compound & space group & method & enthalpy of formation [eV atom⁻¹] \\
\hline
tetragonal Nb$_3$Sr$_2$RbO$_{10}$ & No. 127 & DFT (r2SCAN) & -3.07 \\
La4WSi5O18 & P1 & DFT (r2SCAN) & -3.17 \\
orthorhombic SnHfO$_3$ & No. 55 & hybrid DFT (HSE06) & -2.52 \\
tetragonal Ga$_2$Hf & No. 141 & DFT (r2SCAN) & -0.51 \\